MgCp2 adsorbed on Ir(111), with a quarter layer of O in fcc hollows (2×2), adsorbed without dissociation, 0.98/nm²; r2SCAN+rVV10 (remark: partly dissociated, with a bond stretched by over 18%); q_ads (Bader, net) 0.89 e; adsorption-induced work function change -1.68 eV
HCHO adsorbed on α-cristobalite SiO2(101) with 4.9 single silanols per nm², coverage 0.61 per nm², intact; r2SCAN+rVV10 (remark: at best metastable, as a reacted form is lower in r2SCAN+rVV10); q_ads (Bader, net) 0.02 e; adsorption-induced vacuum level shift -0.26 eV
PO adsorbed on δ-Ni2Si(100) (b < a < c setting) with Ni termination; rev-vdW-DF2; total net Bader charge summed over the adsorbate atoms -0.90 e; work function change upon adsorption at one adsorbate per 1.05 nm² 0.13 eV; largest harmonic frequency of the adsorbed species 473 cm-1
SiH2(NMe2)2 adsorbed on bare Si(100), with buckled dimers (p(2×2)), adsorbed without dissociation, 0.85/nm²; r2SCAN+rVV10 (remark: partly dissociated, with a bond stretched by over 18%); q_ads (Bader, net) -0.95 e; adsorption-induced vacuum level shift -1.22 eV
W(CO)6 adsorbed on hydroxylated monoclinic HfO2(-111), with 2.3 terminal OH, 2.3 bridging OH and 2.3 H2O per nm², coverage 0.76 per nm², intact; r2SCAN+rVV10; q_ads (Bader, net) -0.01 e; adsorption-induced vacuum level shift -0.31 eV
CF2 on fluorinated bixbyite Y2O3(111) (3.1 bridging F/nm²), adsorbed without dissociation, 0.52/nm²; r2SCAN+rVV10 (remark: at best metastable, as a reacted form is lower in r2SCAN+rVV10); q_ads (Bader, net) -0.24 e; adsorption-induced vacuum level shift 0.32 eV
SiHN(C(CH3)(NCH(CH3)2))(CH(CH3)2) adsorbed on the Si termination of CoSi2(111); rev-vdW-DF2; total net Bader charge summed over the adsorbate atoms -0.10 e; work function change upon adsorption at one adsorbate per 1.49 nm² -1.34 eV; largest harmonic frequency of the adsorbed species 3104 cm-1
Al(C2H5)3 adsorbed on the Cl-precovered (6.9 nm⁻²), Al/Sc-terminated Al3Sc(111) surface, surface cell area 1.16 nm²; rev-vdW-DF2; total net Bader charge summed over the adsorbate atoms 0.09 e; work function change upon adsorption, ΔΦ 0.40 eV; largest harmonic frequency of the adsorbed species 2986 cm-1
CCHCHCHC adsorbed on Al-terminated γ-TiAl(110); rev-vdW-DF2; total net Bader charge summed over the adsorbate atoms -3.61 e; work function change upon adsorption at one adsorbate per 1.37 nm² -0.22 eV; largest harmonic frequency of the adsorbed species 3063 cm-1
AsH3 adsorbed on 4H-SiC(0001) with monolayer H termination of the top Si atoms, adsorbed without dissociation, 1.02/nm²; r2SCAN+rVV10; q_ads (Bader, net) 0.00 e; adsorption-induced vacuum level shift -0.03 eV
Mo(C2H5)I3 adsorbed on the Mo (110) facet; rev-vdW-DF2 (remark: some starts fell apart, so it may be short-lived); total net Bader charge summed over the adsorbate atoms -1.06 e; work function change upon adsorption at one adsorbate per 1.12 nm² -0.99 eV; largest harmonic frequency of the adsorbed species 3029 cm-1
SiH(NMe2)3 adsorbed on bare α-Al2O3(0001), adsorbed without dissociation, 0.73/nm²; r2SCAN+rVV10; q_ads (Bader, net) 0.01 e; adsorption-induced vacuum level shift -1.24 eV